DFT results

Compound & Space group & Case & Method & Remark & Result \\
\hline
trigonal Hf$_{2}$NbS$_{8}$Zr & #156 & N$_{S}$ defect (site 1 of 8), 1 in 24 & PBEsol+DMFT & - & largest lasting moment of a d shell in the paramagnet 0.264 μB; largest instantaneous moment of a d shell 1.687 μB \\
monoclinic K$_{2}$Na$_{2}$O$_{4}$Th & #12 & - & r2SCAN & - & formation energy -2.32 eV per atom \\
(100) orthorhombic B$_{3}$W$_{2}$ surface & #44 & 9.1 Å film & N12 & - & work function 4.84 eV \\
tetragonal BaCaZn & #129 & Ag$_{Zn}$ defect, 1 in 8 & r2SCAN & - & density of states within about 0.4 eV of the Fermi level 0.903 states/eV per atom \\
Al4NP2Sb & Pmm2 & - & TASK & doubtful: the gap is so narrow that the bands may be crossed or inverted & calculated band gap 0.13 eV \\
Pd4PtAg3 & Pm & - & EAM (force field) & - & shear modulus (Hill average) 44.27 GPa; Young's modulus (Hill average) 121.5 GPa; highest zone-centre vibration of the computed cell 205.1 cm⁻¹; energy of mixing from Pt5Ag3 and Pd5Ag3 in the Amm2 structure 8.751 meV/atom; Poisson's ratio (Hill average) 0.372; longitudinal speed of sound in a polycrystal 4.136 km/s \\
orthorhombic MgS$_{4}$ScTi & #74 & Co$_{Ti}$ defect, 1 in 4 & HSE06 & - & density of states within about 0.4 eV of the Fermi level 0.003 states/eV per atom; net spin moment of the cell 5 μB; largest spin moment on one atom 2.646 μB \\
Zr3GeO8 & I-42m & - & DD-RSH-CAM & - & calculated widest gap near the Fermi level 6.742 eV; calculated gap between filled and empty levels 6.742 eV \\